Calculated properties

| Compound | Space group | System | Functional | Remark | Formation energy [eV] |
|---|---|---|---|---|---|
| ZrTa4C5 | R-3m, No. 166 | V_{C}^0 (site 2 of 3), 40-site supercell, all Δμ = 0 relative to the elemental phases | r2SCAN meta-GGA | - | 1.4 |
| HfNbCN | R3m | neutral C vacancy, 28-atom cell, from the pure elements | r2SCAN meta-GGA | - | 2.0 |
| Bi2Sb2SeTe5 | - | V_{Te}^0 (site 3 of 5) in a sheet, 20-site supercell, all Δμ = 0 relative to the elemental phases | MACE-MPA-0 (machine-learned potential) | - | 1.5 |
| V3Co2NiSi3 | P3m1 | neutral Si vacancy (next to 4 Co), 36-atom cell, from the pure elements | PET-OMat-S (machine-learned potential) | - | 3.2 |
| IrCuAl2 | Cmme, No. 67 | Cu_{Ir}^0, 32-site supercell, all Δμ = 0 relative to the elemental phases | optB86b-vdW | doubtful: it includes the strain energy of another functional's geometry | 2.8 |
| IrPt3Al6 | P3m1, No. 156 | V_{Pt}^0 (site 2 of 3), 30-site supercell, all Δμ = 0 relative to the elemental phases | PET-OMAD-S (machine-learned potential) | - | 3.0 |
| Y2Sc3N5 | C2/m, No. 12 | V_{Sc}^0 (site 1 of 2), 30-site supercell, all Δμ = 0 relative to the elemental phases | DFT (PBEsol) | - | 9.0 |
| Mg2InGa3O8 | R-3m, No. 166 | V_{O}^0 (next to 2 Ga, 1 In and 1 Mg), 28-site supercell, all Δμ = 0 relative to the elemental phases | r2SCAN meta-GGA | doubtful: it includes the strain energy of another functional's geometry | 5.3 |
| InGaAl2Se6 | R3, No. 146 | V_{Se}^0 (site 1 of 2), 30-site supercell, all Δμ = 0 relative to the elemental phases | r2SCAN meta-GGA | - | 2.1 |
| InGa2Al5N8 | P-42m | neutral In-on-Al antisite (site 2 of 2), 32-atom cell, from the pure elements | r2SCAN meta-GGA | doubtful: it includes the strain energy of another functional's geometry | 3.6 |
| Hf4AlN3 | P63/mmc, No. 194 | V_{N}^0 (site 1 of 2), 48-site supercell, all Δμ = 0 relative to the elemental phases | DFT (PBE) | - | 3.7 |
| Li6VCl8 Suzuki phase | - | v_{Cl}^0 (5-fold site), 30-site supercell, all Δμ = 0 relative to the elemental phases | DFT (PBE) | doubtful: it includes the strain energy of another functional's geometry | 4.1 |